{"formula": "Ta-Cr-Ir compound Ta2CrIr", "sg": "P4/mmm, #123", "case": "external pressure of 16 GPa", "xc": "HSE06", "remark": "without LO-TO splitting", "top zone-centre optical mode [1/cm]": 318}
{"formula": "WNbS2Se2", "sg": "P-6m2", "case": "on the lattice of WVS2Se2", "xc": "rVV10", "remark": "without LO-TO splitting", "top zone-centre optical mode [1/cm]": 399}